Calculated properties

We ran HSE06 on r2SCAN+rVV10 geometries on a freestanding (100)-oriented ZrO2 thin film 2 cation layers thick, cut from the ferroelectric orthorhombic Pca2_1 phase (polar axis c, with 2 H2O taken up on each face per 26 Å² cell) (remark: not checked against measurements; sensitive to the arrangement of H; the k-mesh can miss a band edge) and found that its ionization energy averaged over both surfaces is 7.18 eV, its average electron affinity (EA) of the top and bottom surfaces is 1.27 eV and its calculated E_g (counting any surface states) is 5.9 eV.
When a free-standing (010) film of 6 cation layers cut from monoclinic (P21/c) HfO2 (with 1 HF taken up on each face per 26 Å² cell) is calculated with HSE06 on r2SCAN+rVV10 geometries (remark: this method missed its lab check; sensitive to the arrangement of H; the k-mesh can miss a band edge), the ionization energy from the bulk VBM averaged over both surfaces is 8.63 eV.
When a substrate-free Hf0.5Zr0.5O2 film 12 cation layers thick, cut parallel to the (101) plane of the monoclinic P21/c crystal (Hf and Zr in alternate planes, bare) is calculated with one-shot HSE06 on r2SCAN+rVV10 orbitals and geometries (remark: not checked against measurements; the k-mesh can miss a band edge), the ionization energy averaged over both surfaces is 6.96 eV, the average electron affinity (EA) of the top and bottom surfaces is 1.40 eV and the calculated E_g (counting any surface states) is 5.6 eV.